Simulation summary

| Formula | System | Functional | Remark | Result |
|---|---|---|---|---|
| the reaction CFC(O)O* → CC(O)O* + F* on Rh(211) | - | harmonic transition-state theory on RPBE//rev-vdW-DF2 | - | lg(k_fwd/s⁻¹) at 200 °C 8.2; lg(k_fwd/s⁻¹) at 300 °C 9.1; lg(k_fwd/s⁻¹) at 400 °C 9.8; 300 °C reverse rate constant per site at unit coverages, log10(k/s⁻¹) -2.4 |
| the reaction (CH3)3CNH* → (CH3)3CN* + H* on Al-terminated Al3Ta(110) | - | harmonic transition-state theory on r2SCAN+rVV10//rev-vdW-DF2 | the same calculation in rev-vdW-DF2 missed its lab check on barriers | lg(k_fwd/s⁻¹) at 200 °C 1.3; lg(k_fwd/s⁻¹) at 300 °C 3.5; lg(k_fwd/s⁻¹) at 400 °C 4.9; 300 °C reverse rate constant per site at unit coverages, log10(k/s⁻¹) 5.6 |
| SiH₂I₂* → SiHI₂* + H* on C49 TiSi₂(021) (Si-terminated, a < c < b setting) | - | harmonic transition-state theory on optB88-vdW//rev-vdW-DF2 | the same calculation in rev-vdW-DF2 missed its lab check on barriers; it probably has a faster way to split; the saddle is mainly another motion than the bond's breaking; further bonds break past the saddle | lg(k_fwd/s⁻¹) at 200 °C 9.9; lg(k_fwd/s⁻¹) at 300 °C 10.3; lg(k_fwd/s⁻¹) at 400 °C 10.6; log₁₀ of the surface reaction probability per collision from the gas phase at 300 °C -1.7 |
| decomposition of adsorbed Ir(acac)2 to adsorbed Ir(acac) and adsorbed acetylacetonate on Ir(211) | acac: acetylacetonate | harmonic transition-state theory on rev-vdW-DF2 | this method missed its lab check on barriers; the saddle is mainly another motion than the bond's breaking | lg(k_fwd/s⁻¹) at 200 °C 7.2; lg(k_fwd/s⁻¹) at 300 °C 8.3; lg(k_fwd/s⁻¹) at 400 °C 9.0; 300 °C reverse rate constant per site at unit coverages, log10(k/s⁻¹) 4.1 |
| Al(CH₃)F₂(ads) → AlF₂(ads) + CH₃(ads) on Mo(111) | - | harmonic transition-state theory on rev-vdW-DF2 | this method missed its lab check on barriers | lg(k_fwd/s⁻¹) at 200 °C 6.9; lg(k_fwd/s⁻¹) at 300 °C 7.9; lg(k_fwd/s⁻¹) at 400 °C 8.7; 300 °C reverse rate constant per site at unit coverages, log10(k/s⁻¹) 9.2; log₁₀ of the surface reaction probability per collision from the gas phase at 300 °C 0.0 |
| CH₂OH(ads) → HCHO(ads) + H(ads) on the Cu(111) surface | - | harmonic transition-state theory on rev-vdW-DF2 | this method missed its lab check on barriers | lg(k_fwd/s⁻¹) at 200 °C 4.9; lg(k_fwd/s⁻¹) at 300 °C 6.4; lg(k_fwd/s⁻¹) at 400 °C 7.4; 300 °C reverse rate constant per site at unit coverages, log10(k/s⁻¹) 5.4 |
| WCl₅(a) + BH₂(a) → WCl₄(a) + BH₂Cl(a) on a W(110) surface | - | harmonic transition-state theory on optB88-vdW//rev-vdW-DF2 | the same calculation in rev-vdW-DF2 missed its lab check on barriers; only an estimate, as no saddle converged | log10(k_f/s⁻¹) at 200 °C, per site at unit coverages 10.2; log10(k_f/s⁻¹) at 300 °C, per site at unit coverages 10.4; log10(k_f/s⁻¹) at 400 °C, per site at unit coverages 10.5; 300 °C reverse rate constant per site at unit coverages, log10(k/s⁻¹) 11.1 |
| the reaction SiH2N(C(CH3)(NCH(CH3)2))(CH(CH3)2)* → SiHN(C(CH3)(NCH(CH3)2))(CH(CH3)2)* + H* on Ni-terminated δ-Ni2Si(100) (axes b < a < c) | - | harmonic transition-state theory on rev-vdW-DF2 | this method missed its lab check on barriers | lg(k_fwd/s⁻¹) at 200 °C 10.4; lg(k_fwd/s⁻¹) at 300 °C 10.9; lg(k_fwd/s⁻¹) at 400 °C 11.2; 300 °C reverse rate constant per site at unit coverages, log10(k/s⁻¹) 11.0 |
| CH₂CCCCH₂_ads → CH₂CC_ads + CH₂C_ads on ScSi(010) (Sc/Si-term., c < a < b) | - | harmonic transition-state theory on RPBE//rev-vdW-DF2 | - | lg(k_fwd/s⁻¹) at 200 °C -2.1; lg(k_fwd/s⁻¹) at 300 °C 0.5; lg(k_fwd/s⁻¹) at 400 °C 2.3; 300 °C reverse rate constant per site at unit coverages, log10(k/s⁻¹) 3.0; log₁₀ of the surface reaction probability per collision from the gas phase at 300 °C 0.0 |
| reaction Al(C2H5)(Cp)* → Al(C2H5)* + (Cp)* on Al/Rh-terminated RhAl(110) | - | harmonic transition-state theory on rev-vdW-DF2 | this method missed its lab check on barriers | lg(k_fwd/s⁻¹) at 200 °C 10.5; lg(k_fwd/s⁻¹) at 300 °C 11.0; lg(k_fwd/s⁻¹) at 400 °C 11.4; 300 °C reverse rate constant per site at unit coverages, log10(k/s⁻¹) 10.1 |
| surface reaction MoO(NH)Cl₃(ads) → MoO(NH)Cl₂(ads) + Cl(ads) on the Mo/N-terminated (001) plane of β-Mo₂N | - | harmonic transition-state theory on rev-vdW-DF2 | this method missed its lab check on barriers | lg(k_fwd/s⁻¹) at 200 °C 11.9; lg(k_fwd/s⁻¹) at 300 °C 12.1; lg(k_fwd/s⁻¹) at 400 °C 12.2; 300 °C reverse rate constant per site at unit coverages, log10(k/s⁻¹) 3.5 |
| step in which adsorbed CH₃CH₂C(O)CHCCHC and adsorbed O react to give adsorbed CH₃CHC(O)CHCCHC and adsorbed OH on Ru(0001) | - | harmonic transition-state theory on r2SCAN+rVV10//rev-vdW-DF2 | the same calculation in rev-vdW-DF2 missed its lab check on barriers; the barrier may be too low, as DFT didn't follow the whole path | log10(k_f/s⁻¹) at 200 °C, per site at unit coverages -0.9; log10(k_f/s⁻¹) at 300 °C, per site at unit coverages 1.5; log10(k_f/s⁻¹) at 400 °C, per site at unit coverages 3.3; 300 °C reverse rate constant per site at unit coverages, log10(k/s⁻¹) 5.7 |